First-principles data

Formula & Symmetry & Case & experiment & Theory & Calculated band gap Eg [eV] \\
\hline
Hg3Zn3S5Se & #156 & - & - & DFT (PBE) & 0.0 \\
PbSe & Cmcm & at 4 GPa & PbSe (phase not stated) at ambient pressure: band gap = 0.27 eV (300 K, at L point) & HSE06@PBE & 1.0 \\